First-principles data

N(CH₃)₂-precovered (3.6 nm⁻²), Si-terminated CoSi₂(111) with adsorbed CoCl, surface cell area 1.12 nm² by rev-vdW-DF2 -> smallest bond length between Co of the adsorbate and Si of the surface 2.27 angstrom, shortest bond between an Co atom of the adsorbate and an Co atom of the surface 2.57 angstrom, length of the Co–Cl bond in the adsorbed state 2.19 angstrom
Co(Me-amd)2 adsorbed on Co/Si-terminated CoSi(100) precovered with 2.6 Me-amd per nm², 1.56 nm² cell, Me-amd: N,N'-dimethylacetamidinate by rev-vdW-DF2 (remark: the surface itself rearranges; the layer rearranges into a higher form than its reference, and a lower one may exist) -> smallest bond length between Co of the adsorbate and Si of the surface 2.21 angstrom, shortest bond between an Co atom of the adsorbate and an Co atom of the surface 2.44 angstrom, smallest bond length between N of the adsorbate and Co of the surface 1.97 angstrom, smallest bond length between N of the adsorbate and Si of the surface 1.91 angstrom, maximum Co-N bond length within the adsorbate 2.16 angstrom, maximum C-N bond length within the adsorbate 1.46 angstrom